atomic chlorine adsorbed on the Si-terminated (110) surface of Mo$_{3}$Si with 3.7 preadsorbed PF$_{3}$ per nm², 1.35 nm² of surface per periodic cell | rev-vdW-DF2 | sum of net atomic Bader charges over the adsorbate: -0.63 e | Δφ on adsorption: 0.02 eV | ω$_{max}$ of the adsorbate (harmonic): 249 cm-1
InGaZnO$_{4}$ (IGZO), recoil event initiated on the oxygen sublattice, layered Ga/Zn-ordered phase, axes b < a < c, first shell 1 Ga and 3 In, N = 182, 0 K, initial velocity along [1 -0.25 -0.31], 65° from the nearest neighbour bond, O atom 4.5 Å along the track at 0.7 Å impact parameter | r2SCAN molecular dynamics (remark: this method missed its lab check in oxides; may be off, as a trajectory didn't conserve energy well; may depend on the k-points and the cell's size; from the kinematics of one head-on collision with a free atom) | minimum incident H ion energy to transfer the threshold displacement energy (any surviving defect): 56.0 eV | minimum incident He ion energy to transfer the threshold displacement energy (any surviving defect): 19.5 eV | minimum incident B ion energy to transfer the threshold displacement energy (any surviving defect): 13.0 eV | minimum incident F ion energy to transfer the threshold displacement energy (any surviving defect): 12.6 eV | minimum incident Ar ion energy to transfer the threshold displacement energy (any surviving defect): 15.3 eV | minimum incident As ion energy to transfer the threshold displacement energy (any surviving defect): 21.6 eV